First-principles data

corundum (Al2O3), hafnium-vacancy pair (Hf_Al–V_O), charge -1, spin 1, about C1 symmetry, nucleus: O with 4 Al at 1.86 to 1.96 Å, 3.44 Å from the atom with the most spin; HSE06 (remark: the ground state is unsure); isotropic part of the ¹⁷O hyperfine tensor: -16.4 MHz; electron–nuclear dipolar coupling constant T for ¹⁷O (A∥ = A_iso + 2T): -1.69 MHz; oxygen-17 quadrupole coupling constant (QCC): 2.08 MHz; electric field gradient asymmetry parameter: 0.68; Voronoi atomic spin population ρ: 0.037 electrons; net s-electron spin within the atom's projector augmented-wave sphere: 0.003 electrons
WC (P-6m2), Fe migration by the vacancy mechanism, on C's site, paired with a vacancy of C; PBEsol on r²SCAN geometries (remark: the same calculation in r2SCAN missed its lab check; an upper bound; a lower path may be missing); activation energy of diffusion at a fixed vacancy concentration: 1.57 eV
amorphous In2O3, O atom (bonded to 4 In; 3.04 Å from the defect) at an O vacancy holding one H (charge +1; as H on metal; the missing O was bonded to 4 In; nearest metals In at 2.1 Å, In at 2.1 Å, In at 2.4 Å, In at 2.5 Å and In at 3.5 Å); LAK on r²SCAN geometries (remark: such values missed their lab check; a learned potential made the glass); ¹⁷O quadrupole coupling C_Q (eQV_zz/h): 1.22 MHz
the reaction Ni(EtCp)2* → Ni(cyclo[C(CHCH3)CHCHCHCH])(EtCp)* + H* on Al-terminated NiAl(100); r²SCAN+rVV10//rev-vdW-DF2 (remark: the same calculation in rev-vdW-DF2 missed its lab check); activation barrier relative to the adsorbed reactant: 0.96 eV; apparent activation barrier, referenced to the gas-phase reactant: -1.17 eV
Ru(0001) (clean), band of the torsion of CH3 bonded to three Ru (mixed with the rock of CH3 bonded to three Ru; 3 modes per cell) at the reacting site after the step AlMe2* → AlMe* + Me* (earlier: AlMe3 monomer dissociates at its bond to Me), cell area 1.0 nm²; rev-vdW-DF2 (remark: such values missed their lab check in r2SCAN+rVV10; one Me had left the Al atom beforehand, which the equation doesn't show; the product may have lower forms); intensity-weighted band center in the harmonic approximation: 466 1/cm
SiH2CH3 adsorbed on the Si-terminated TaSi2(10-12) surface precovered with 11.8 Si atoms/nm², surface cell area 1.53 nm²; r²SCAN+rVV10//rev-vdW-DF2 (remark: the same calculation in rev-vdW-DF2 missed its lab check on clean surfaces); energy of formation from CH4(g), SiH4(g) and H2(g): -0.84 eV; coverage-induced change in adsorption energy from the clean surface (positive if weaker): 0.06 eV
dissociation of adsorbed AlH2F into AlHF* and H* on Al-terminated Ni2Al3(10-11); r²SCAN+rVV10//rev-vdW-DF2 (remark: the same calculation in rev-vdW-DF2 missed its lab check); activation barrier relative to the adsorbed reactant: 0.48 eV; apparent activation barrier, referenced to the gas-phase reactant: -2.04 eV
fluorinated MgO(111), with 13.1 bridging F per nm², after adsorbing 2.2 HF per nm², 0.92 nm² cell; r²SCAN+rVV10; avg. Bader partial charge, added H on 1 F: 0.75 e; mean length of the H-F bonds formed by added H with F coordination number 1: 0.937 Å
dangling bond on oxygen bridging two hafnium atoms, with hydrogen introduced, near the interface of an amorphous HfO2 film on a single layer of MoS2, a-HfO2 side of interface 1, d = 1.2 Å; r²SCAN+rVV10 (remark: one site in one model; a lower structure may be missing; not checked against measurements); binding energy (positive if bound) relative to interstitial H 5.4 Å into the amorphous HfO2 (Fermi level at the VBM of monolayer MoS2): 0.48 eV; binding energy (positive if bound) relative to interstitial H 5.4 Å into the amorphous HfO2 (Fermi level at mid-gap of monolayer MoS2): 0.62 eV; binding energy (positive if bound) relative to interstitial H 5.4 Å into the amorphous HfO2 (Fermi level at the CBM of monolayer MoS2): 0.62 eV
a-GaZnO (Ga:Zn = 1:5), O atom (bonded to 2 Ga and 1 Zn at 1.82 to 2.05 Å), quenched, defect-free, sample ID 4; r²SCAN with semicore states (remark: such values missed their lab check; a learned potential made the glass); ¹⁷O quadrupole coupling C_Q (eQV_zz/h): 5.31 MHz
short-circuited TiN(111)/wz-AlN(0001)/TiN(111) heterostructure with each electrode terminated by its Ti plane, 8 cation planes thick, rock-salt TiN strained to fit the film, abrupt single-domain model, with 2/3 N added for each outermost cation at its top interface, polarized toward the top interface; HSE06 band edges on the r²SCAN+rVV10 line-up (remark: this method missed its lab check); Schottky barrier for electrons ΦBn (P away from the contact): 2.21 eV; Schottky barrier for electrons ΦBn (P toward the contact): 3.05 eV; hole SBH at the interface on the tail side of the polarization vector: 3.48 eV; p-type Schottky barrier with polarisation pointing towards the interface: 2.64 eV
gaseous NbF5(py)⁻, doublet, anion of: pentafluoro(pyridine)niobium; ωB97X-D3(BJ); shortest central atom–ligand distance d(Nb–F): 1.922 Å; maximum Nb–F distance (central atom to ligand): 2.009 Å; internuclear separation R(Nb–N): 2.337 Å; minimum F-Nb-F angle: 89 °; max. bond angle F-Nb-F: 173 °; smallest fluorine–niobium–nitrogen angle: 80 °
Si(100)-2×1 surface saturated with H–Si–Si–NH2 dimers, all oriented the same way within a row, O atom (in O2Ru; bonded to Ru, and to Si of the surface) of reacted RuO4 (split into ORu (on Si) and 3 × O (on Si)), surface concentration Γ = 0.85 nm⁻²; r²SCAN ΔSCF on r²SCAN+rVV10 geometries (remark: its lab check passed, but had no case like this; other products may be lower); O 1s binding energy (referenced to the vacuum level of the adsorbate-free surface, calibrated to one measured line): 533.63 eV
aqueous cleavage of the Si-B bond of SiH2(OH)-BH3⁻ (a cluster model of boron-doped silicon) by water (helped by H3PO4), 3 more waters included explicitly, 1 mol dm⁻³ etchant, proceeds directly with no adduct; r²SCAN-D4/SMD//B3LYP-D4 (remark: this method missed its lab check; the change with temperature is unreliable); log10 of the reaction rate per bond in 1/s from the Eyring equation at 80 °C with 1 M etchant: 2.5; log10 of the reaction rate per bond in 1/s from the Eyring equation at 160 °C with 1 M etchant: 2.6
amorphous Ga2O3, O atom (bonded to 3 Ga; 1.76 Å from the defect) at an O vacancy (charge +2; the missing O was bonded to 3 Ga; nearest metals Ga at 1.8 Å, Ga at 2.5 Å, Ga at 2.5 Å, Ga at 2.5 Å and Ga at 3.1 Å); HSE06 on r²SCAN geometries (remark: such values missed their lab check; a learned potential made the glass; includes a lasting rearrangement of the glass); ¹⁷O quadrupole coupling C_Q (eQV_zz/h): 6.37 MHz
the gas-phase ligand exchange Zr(N(CH3)2)4 + Al(CH3)3 → Zr(N(CH3)2)3(CH3) + Al(N(CH3)2)(CH3)2; collision-limit rate theory on ωB97M-V//ωB97X-D3(BJ) (remark: not checked against measurements; no saddle was found, and the real rate may be far lower; the pair may be trapped as a complex); log₁₀ of an upper limit to the reaction efficiency per collision at 100 °C in the high-pressure limit: -0.9; log₁₀ of an upper limit to the reaction efficiency per collision at 200 °C in the high-pressure limit: -0.7; log₁₀ of an upper limit to the reaction efficiency per collision at 300 °C in the high-pressure limit: -0.6; log₁₀ of an upper limit to the reaction efficiency per collision at 400 °C in the high-pressure limit: -0.5
anatase TiO2 (I41/amd) with Ta on 6.25% of the Ti sites (1.8×10²¹ cm⁻³), periodic array of neutral dopants, at the undoped r2SCAN lattice, no spin-orbit coupling; HSE06 on r²SCAN geometries (remark: not checked against measurements); ΔE_VBM (doped minus undoped, host cores aligned): -0.134 eV; Bloch character retained by the valence band edge: 99 %; Ta-projected weight of the valence-band edge: 0.2 %; doping-induced conduction band edge shift (aligned at the host cores): -0.141 eV; fraction of spectral weight preserved at the conduction band edge: 99 %; Ta contribution to the conduction band minimum: 3.9 %
Sb2 Te3 (R-3m, #166), tetradymite structure, uniaxial tension along [2-1-10], other stresses relaxed; r²SCAN+rVV10 (remark: past the first instability in r2SCAN+rVV10); elastic strain energy per atom under a tensile strain of 7.5%: 28.1 meV atom⁻¹; elastic strain energy per atom under a tensile strain of 10%: 47.3 meV atom⁻¹; elastic strain energy per atom under a tensile strain of 12.5%: 69.1 meV atom⁻¹; elastic strain energy per atom under a tensile strain of 13.8%: 80.5 meV atom⁻¹; elastic strain energy per atom under a tensile strain of 15%: 91.9 meV atom⁻¹; elastic strain energy per atom under a tensile strain of 17.5%: 115.5 meV atom⁻¹
amorphous InGaZnO4, In atom (bonded to 5 O; to 6 O without the defect; 2.44 Å from the defect) at an O vacancy holding one H (charge -1; as H on metal; the missing O was bonded to 1 In, 1 Ga and 1 Zn; nearest metals Ga at 1.7 Å, Zn at 1.7 Å, In at 2.4 Å, Ga at 2.6 Å and In at 2.9 Å); LAK on r²SCAN geometries (remark: such values missed their lab check, which had only other elements; a learned potential made the glass; it may ionize in a larger cell; metals trap two of the electrons, and in HSE06 such forms are almost never as stable as charge +1); ¹¹⁵In NQCC (C_Q): 265 MHz
amorphous In-Ga-Zn oxide (In:Ga:Zn = 3:1:1), In atom (bonded to 5 O and 1 H; to 6 O without the defect; 2.17 Å from the defect) at an O vacancy holding one H (charge +1; as H on metal; the missing O was bonded to 2 In, 1 Ga and 1 Zn; nearest metals Ga at 1.7 Å, In at 2.2 Å, In at 2.3 Å, Zn at 2.7 Å and Ga at 3.2 Å); r²SCAN (remark: not checked against measurements; a learned potential made the glass; includes a lasting rearrangement of the glass; without the cell's charged background, about 0.2 eV higher per unit of positive charge; with the core hole its sign may differ); initial-state In 1s core-level binding energy shift relative to the In average in the defect-free film: -0.12 eV; initial-state In 1s core-level binding energy shift relative to the same atom in the defect-free structure: 0.30 eV
gas-phase ion-pair formation e⁻ + Zr(NMe2)(OH)3 → Zr(OH)3⁻ + NMe2⁺ (rearranged) + e⁻; CCSD(T)//ωB97X-D3(BJ) (remark: not checked against measurements); minimum energy thermochemically required for the reaction at 0 K: 9.10 eV
a Se vacancy with added H near the interface of amorphous Al2O3 on monolayer WSe2, 1.6 Å into the monolayer WSe2 from interface 1; HSE06+D3(BJ) (remark: one site in one model; the passivant doesn't stay bonded at the defect; the defect moves or rebonds away from this site; its depth differs with its charge); total spin moment in charge state 0: 1 μ_B; nearest-neighbour distance of the H atom (H–O), q = 0: 0.960 Å; q_IAO(H), charge state 0: 0.42 e; largest atomic Hirshfeld spin population, on W, charge state 0: 0.54 μ_B
C1 Nb1 (Fm-3m, #225), gold-for-carbon substitution (Au_C), Δμi ≤ 0 and vacancy E_f ≥ 0 as the only bounds on the rich limits, no limits from other compounds; optB86b-vdW on r²SCAN geometries (remark: not checked against measurements); heat of solution of bulk gold at the Nb-rich limit: 4.17 eV; heat of solution of bulk gold at the C-rich limit: 4.29 eV
the aqueous conversion of [Ti(C6H4O2)(OH)(H2O)4]⁺ (pentagonal bipyramidal, singlet, ligand bound by 2 phenolic O) to [Ti(C6H4O2)(OH)(H2O)3]⁺ (octahedral, singlet, ligand bound by 2 phenolic O), balanced by liquid water; ligand, in any protonation state: catecholate; PBE0-D3(BJ)/SMD//B3LYP-D4 with no outer waters (remark: not checked against measurements); change in standard Gibbs free energy at 25 °C: -15.3 kJ/mol